First-principles data

Q: What does transition-state theory on optB88-vdW//r²SCAN+rVV10 give for the reaction [C5H14NSi]* + HfCl4 → Cl* + [C5H14NSi]HfCl3* at a full inhibitor layer of (dimethylamino)trimethylsilane (bound by SiMe3(NMe2) → SiC5H14N* + ½ H2; 1.9 per nm²) on distorted bare cubic TaN(100) surface (1.54 nm² periodic slab, gas held at 10 Pa) (remark: not checked against measurements; an upper limit; from a constrained structure, not a true saddle; its electronic state is in doubt; other bonds change too; the ideal slab's distortion is peculiar to this cell; the true top may be higher; with estimated vibrations)?
A: The Arrhenius parameter Ea for the rate constant from the adsorbed state at 250 °C is 4.03 eV, the log10 of the rate constant from the adsorbed state in s⁻¹ at 250 °C is -25.7 and the log10 of the reaction probability per impingement at T = 250 °C is -20.9.

Task: estimate the transition-state theory on optB88-vdW//r²SCAN+rVV10 result for the reaction Mo(CO)5* + H2 → Mo(CO)5(H2) (which leaves the surface) on methylated amorphous SiO2 (a model of SiOCH), with 2.8 Si-CH3 and 1.4 OH per nm², carrying the product of Mo(CO)6 → Mo(CO)5* + CO (1.45 nm² periodic slab, gas held at 10 Pa) (remark: not checked against measurements; one patch of a glass that a learned potential made; the slab may have a lower form).
Answer: Arrhenius parameter Ea for the rate constant from the adsorbed state at 250 °C 0.51 eV, log10 of the rate constant from the adsorbed state in s⁻¹ at 250 °C 6.8, log kb (base 10, backward reaction, s⁻¹) at 250 °C 10.1, log10(k_des/s⁻¹) of the gaseous product at 250 °C 12.4 and log10 of the reaction probability per impingement at T = 250 °C -5.1

Q: What does transition-state theory on rev-vdW-DF2//r²SCAN+rVV10 give for the reaction NiCp2 → C10H9Ni* + H* (by C-H scission; NiCp2 = bis(cyclopentadienyl)nickel) at a full inhibitor layer of (dimethylamino)trimethylsilane (bound by SiMe3(NMe2) → SiC5H14N* + ½ H2; 1.9 per nm²) on clean (0001) surface of ruthenium (1.57 nm² periodic slab, gas held at 10 Pa) (remark: not checked against measurements; from a constrained structure, not a true saddle; the inhibitors move aside, over an unknown barrier; the top may be a constrained point on the way into the layer; with estimated vibrations)?
A: The Arrhenius parameter Ea for the rate constant from the adsorbed state at 250 °C is 0.78 eV, the log10 of the rate constant from the adsorbed state in s⁻¹ at 250 °C is 4.5, the log kb (base 10, backward reaction, s⁻¹) at 250 °C is 0.5 and the log10 of the reaction probability per impingement at T = 250 °C is -9.1.

Q: What does transition-state theory on optB88-vdW//r²SCAN+rVV10 give for the reaction O-H* + MoCl5 → O-MoCl4* + HCl at a full inhibitor layer of acetic acid (bound by AcOH + OH* → C2H3O2* + H2O; 3.4 per nm²) on amorphous WO3 with 4.1 OH per nm² (a model of tungsten's native oxide) (1.46 nm² cell, gas at 10 Pa) (remark: not checked against measurements; an unconfirmed saddle; may be too low, as electrons probably enter the slab's coarsely sampled conduction band; one patch of a glass that a learned potential made; with estimated vibrations)?
A: The Arrhenius parameter Ea for the rate constant from the adsorbed state at 400 °C is 1.74 eV, the log10 of the rate constant from the adsorbed state in s⁻¹ at 400 °C is 1.1 and the log10 of the reaction probability per impingement at T = 400 °C is -8.9.

Task: estimate the transition-state theory on rev-vdW-DF2//r²SCAN+rVV10 result for the reaction [C4H9S]* + MoO2(acac)2 → acac* + [C4H9S]MoO2(acac) (MoO2(acac)2 = bis(acetylacetonato)dioxomolybdenum) at a full inhibitor layer of butanethiol (bound by BuSH → C4H9S* + ½ H2; 5.6 per nm²), less one molecule per cell, on bare TiN(100) (1.78 nm² cell, gas at 10 Pa) (remark: not checked against measurements; a higher saddle may lie on the way; a structure isn't fully relaxed; from a constrained structure, not a true saddle; its electronic state is in doubt; the reference layer relaxed to a lower form; with estimated vibrations).
Answer: Arrhenius parameter Ea for the rate constant from the adsorbed state at 250 °C 3.59 eV and log10 of the rate constant from the adsorbed state in s⁻¹ at 250 °C -24.2

Q: What does transition-state theory on r²SCAN+rVV10 give for the reaction O-H* + HfCl4 → O-HfCl3* + HCl at a full inhibitor layer of 3-hexyne (bound by hexyne + H* → C6H11*; 2.8 per nm²) on Co native oxide surface model: wurtzite CoO(0001), 5.7 OH/nm², all bridging (1.40 nm² periodic slab, gas held at 10 Pa) (remark: not checked against measurements; from a constrained structure, not a true saddle; the true top may be higher; with estimated vibrations)?
A: The Arrhenius parameter Ea for the rate constant from the adsorbed state at 250 °C is 0.63 eV, the base-10 logarithm of the Arrhenius A factor for reaction from the adsorbed precursor state in s⁻¹ at 250 °C is 11.7, the log10 of the rate constant from the adsorbed state in s⁻¹ at 250 °C is 5.6 and the log10 of the reaction probability per impingement at T = 250 °C is -8.5.

Q: What does transition-state theory on optB88-vdW//r²SCAN+rVV10 give for the reaction MoOCl4 → MoOCl3* + Cl* (with one of the surface's O pulled off it and onto the Mo in the product's settled form) on non-crystalline HfO2 with an areal fluorine density of 6.7 atoms nm⁻² (1.19 nm² periodic slab, gas held at 10 Pa) (remark: r2SCAN+rVV10 missed its lab check on sticking probabilities; a lower path may exist; an unconfirmed saddle; one patch of a glass that a learned potential made; the slab has a lower form; with estimated vibrations)?
A: The Arrhenius parameter Ea for the rate constant from the adsorbed state at 250 °C is 0.94 eV, the log10 of the rate constant from the adsorbed state in s⁻¹ at 250 °C is 3.8, the log kb (base 10, backward reaction, s⁻¹) at 250 °C is 0.6 and the log10(forward TOF / s⁻¹) at 250 °C, without the back reaction is 3.5.

Task: estimate the transition-state theory on optB88-vdW//r²SCAN+rVV10 result for the reaction Si-H* + MoO2Cl2 → Si-(MoO2Cl2·H)* on H-terminated Si0.5Ge0.5(100)-(2×1) (one H per dimer atom) (1.22 nm² periodic slab, gas held at 10 Pa) (remark: r2SCAN+rVV10 missed its lab check on sticking probabilities; one random arrangement of the alloy; with estimated vibrations).
Answer: Arrhenius parameter Ea for the rate constant from the adsorbed state at 250 °C 0.61 eV, log10 of the rate constant from the adsorbed state in s⁻¹ at 250 °C 6.3, log kb (base 10, backward reaction, s⁻¹) at 250 °C 5.2 and log10(forward TOF / s⁻¹) at 250 °C, without the back reaction -2.0

Q: What does transition-state theory on rev-vdW-DF2//r²SCAN+rVV10 give for the reaction Si-H* + MoO2Cl2 → Si-Cl* + MoHO2Cl on H-passivated Si(110) with a single H bonded to every outermost Si atom (1.25 nm² periodic slab, gas held at 10 Pa) (remark: this method missed its lab check on sticking probabilities)?
A: The Arrhenius parameter Ea for the rate constant from the adsorbed state at 250 °C is 1.23 eV, the log10 of the rate constant from the adsorbed state in s⁻¹ at 250 °C is 0.0, the log kb (base 10, backward reaction, s⁻¹) at 250 °C is 4.5 and the log10 of the reaction probability per impingement at T = 250 °C is -14.2.

Q: What does transition-state theory on optB88-vdW//r²SCAN+rVV10 give for the reaction Ru(EtCp)(dmpd) → C14H19Ru* + H* (by C-H scission; Ru(EtCp)(dmpd) = (2,4-dimethylpentadienyl)(ethylcyclopentadienyl)ruthenium) at a full inhibitor layer of 3-hexyne (bound by hexyne → C6H9* + ½ H2; 2.7 per nm²), less one molecule per cell, on clean (111) surface of copper (1.48 nm² periodic slab, gas held at 10 Pa) (remark: not checked against measurements; an unconfirmed saddle; the inhibitors move aside, over an unknown barrier; with estimated vibrations)?
A: The Arrhenius parameter Ea for the rate constant from the adsorbed state at 250 °C is 1.62 eV, the log10 of the rate constant from the adsorbed state in s⁻¹ at 250 °C is -1.5, the log kb (base 10, backward reaction, s⁻¹) at 250 °C is 6.6 and the log10 of the reaction probability per impingement at T = 250 °C is -10.8.

Task: estimate the transition-state theory on ωB97M-V//r²SCAN+rVV10 result for the reaction O-[C3H9Si]* + HfCl4 → O-HfCl3* + [C3H9Si]Cl at a full inhibitor layer of (dimethylamino)trimethylsilane (bound by SiMe3(NMe2) + H* → SiC3H9* + C2H7N; 3.0 per nm²) on hydroxylated monoclinic ZrO2(-111), with 4.5 bridging OH per nm² (1.33 nm² cell, gas at 10 Pa) (remark: not checked against measurements; from a constrained structure, not a true saddle; the top may be a constrained point on the way into the layer; with estimated vibrations).
Answer: Arrhenius parameter Ea for the rate constant from the adsorbed state at 250 °C 0.74 eV, log10 of the rate constant from the adsorbed state in s⁻¹ at 250 °C 3.4 and log10 of the reaction probability per impingement at T = 250 °C -10.3

Task: estimate the transition-state theory on rev-vdW-DF2//r²SCAN+rVV10 result for the reaction WF6 → WF5* + F* at a full inhibitor layer of acetylacetone (enol) (bound by Hacac → C5H7O2* + ½ H2; 2.7 per nm²), less one molecule per cell, on clean (110) surface of tungsten (1.48 nm² periodic slab, gas held at 10 Pa) (remark: not checked against measurements; an unconfirmed saddle; with estimated vibrations).
Answer: Arrhenius parameter Ea for the rate constant from the adsorbed state at 400 °C 0.08 eV, log10 of the rate constant from the adsorbed state in s⁻¹ at 400 °C 12.7, log kb (base 10, backward reaction, s⁻¹) at 400 °C 0.8 and log10 of the reaction probability per impingement at T = 400 °C 0.0

Task: estimate the transition-state theory on optB88-vdW//r²SCAN+rVV10 result for the reaction Ru(tmm)(CO)3 → RuC7H6O3* (in which the surface's O-H bond parts; Ru(tmm)(CO)3 = tricarbonyl(trimethylenemethane)ruthenium) at a full inhibitor layer of aniline (bound by aniline + OH* → C6H6N* + H2O; 3.3 per nm²), less one molecule per cell, on hydroxylated hexagonal La2O3(0001) (10.0 OH/nm²) (1.20 nm² periodic slab, gas held at 10 Pa) (remark: not checked against measurements; the slab has a lower form; the surface has many forms, and lower ones may exist; with estimated vibrations).
Answer: Arrhenius parameter Ea for the rate constant from the adsorbed state at 250 °C 0.93 eV, log10 of the rate constant from the adsorbed state in s⁻¹ at 250 °C 3.4 and log10(forward TOF / s⁻¹) at 250 °C, without the back reaction -1.8

Q: What does transition-state theory on optB88-vdW//r²SCAN+rVV10 give for the reaction Ru(dmpd)* + H2 → RuH* + Hdmpd on amorphous Si3N4 with 4.3 NH2 and 4.3 NH per nm², carrying the product of N-H* + Ru(dmpd)2 → N-Ru(dmpd)* + Hdmpd (1.16 nm² cell, gas at 10 Pa) (remark: not checked against measurements; a spin crossing wasn't calculated; its edge-sharing tetrahedra may be unusually reactive; one patch of a glass that a learned potential made; the precursor's own reaction is doubtful; the saddle covers only part of the step; the slab has a lower form)?
A: The Arrhenius parameter Ea for the rate constant from the adsorbed state at 250 °C is 0.57 eV, the log10 of the rate constant from the adsorbed state in s⁻¹ at 250 °C is 8.1, the log kb (base 10, backward reaction, s⁻¹) at 250 °C is 11.6 and the log10(forward TOF / s⁻¹) at 250 °C, without the back reaction is -2.7.

Task: estimate the transition-state theory on r²SCAN+rVV10 result for the reaction MoF6 → MoF5* + F* at a full inhibitor layer of 3-hexyne (bound by hexyne → C6H9* + ½ H2; 3.3 per nm²) on bare Mo(110) (1.54 nm² cell, gas at 10 Pa) (remark: not checked against measurements; from a constrained structure, not a true saddle; the adsorbed precursor is ionized, so this holds only at about one per cell; the rate leaves out the wait in a deeper state, so may be far too fast; the top may be a constrained point on the way into the layer; with estimated vibrations).
Answer: Arrhenius parameter Ea for the rate constant from the adsorbed state at 400 °C 0.73 eV and log10(forward TOF / s⁻¹) at 400 °C, without the back reaction 4.1

Task: estimate the transition-state theory on HSE06-D3(BJ)//r²SCAN+rVV10 result for the reaction Mo(C6H6)(C6H6·H)* + H2 → Mo(C6H6·H)(H2)* + C6H6 (with the co-reactant's H-H bond parted) on amorphous Ta2O5 with 4.7 OH·nm⁻² following the surface reaction O-H* + Mo(C6H6)2 → O-Mo(C6H6)(C6H6·H)* (1.27 nm² periodic slab, gas held at 10 Pa) (remark: not checked against measurements; a lower path may exist; from a constrained structure, not a true saddle; one patch of a glass that a learned potential made; the slab has a lower form; with estimated vibrations).
Answer: Arrhenius parameter Ea for the rate constant from the adsorbed state at 250 °C 0.92 eV, log10 of the rate constant from the adsorbed state in s⁻¹ at 250 °C 2.7 and log10 of the reaction probability per impingement at T = 250 °C -10.2

Task: estimate the transition-state theory on r²SCAN+rVV10 result for the reaction Mo(PhEt)* + H2 → Mo(H2)* + PhEt (with the co-reactant's H-H bond parted) on AlN(0001), with NH2 on three in four of the top Al atoms and NH3 on the rest, carrying the product of Mo(PhEt)2 → Mo(PhEt)* + PhEt (1.00 nm² cell, gas at 10 Pa) (remark: not checked against measurements; a lower path may exist; from a constrained structure, not a true saddle; its electronic state is in doubt; the polar slab has an unscreened field; the precursor's own reaction is doubtful; with estimated vibrations).
Answer: Arrhenius parameter Ea for the rate constant from the adsorbed state at 250 °C 0.73 eV, base-10 logarithm of the Arrhenius A factor for reaction from the adsorbed precursor state in s⁻¹ at 250 °C 11.6, log10 of the rate constant from the adsorbed state in s⁻¹ at 250 °C 4.6 and log10 of the reaction probability per impingement at T = 250 °C -11.4

Q: What does transition-state theory on rev-vdW-DF2//r²SCAN+rVV10 give for the reaction HfCp(NMe2)3 → Hf(C5H5)(NMe2)2* + NMe2* (HfCp(NMe2)3 = (cyclopentadienyl)tris(dimethylamido)hafnium) on bare TiC(100) (1.21 nm² cell, gas at 10 Pa) (remark: this method missed its lab check on sticking probabilities; a higher saddle may lie on the way; crowded by its periodic images; the saddle covers only part of the step; the saddle may be that of another motion)?
A: The Arrhenius parameter Ea for the rate constant from the adsorbed state at 250 °C is 0.38 eV, the log10 of the rate constant from the adsorbed state in s⁻¹ at 250 °C is 9.1, the log kb (base 10, backward reaction, s⁻¹) at 250 °C is 6.5 and the log10(forward TOF / s⁻¹) at 250 °C, without the back reaction is 1.8.